1. Pt2S2Se4V (space group P-3m1), no spin: LDA (remark: doubtful: it includes the strain energy of another functional's geometry) energy relative to the solution obtained from ferromagnetic initial spins 217.8 meV per V atom
2. HfS6VZr (space group Cm), no spin: LDA (remark: doubtful: it includes the strain energy of another functional's geometry) energy relative to the solution obtained from ferromagnetic initial spins -29.90 meV per V atom